DFT results

AlBP2 in Cm / DFT-PBE / mean distance from the P site to its first shell of neighbours 1.904 Å
K2P4S7 in C2/c / DFT-r2SCAN / mean distance from the P site to its first shell of neighbours 2.281 Å
Al3B5P8 in Pm / PBE+D3(BJ) / mean distance from the P site to its first shell of neighbours 1.950 Å
YGa2AlP4 in Pm / DFT (LDA) / mean distance from the P site to its first shell of neighbours 2.421 Å
Pb3Si3P8 in Pm / DFT-PBE / mean distance from the P site to its first shell of neighbours 2.373 Å